Simulation summary

LiTaTe₂ [No. 194] | DFT-LDA (remark: without LO-TO splitting) | top optical phonon 364 cm⁻¹
Sn7Se2Te5 [C2/m] | DFT (PBEsol) (remark: without LO-TO splitting) | top optical phonon 132 cm⁻¹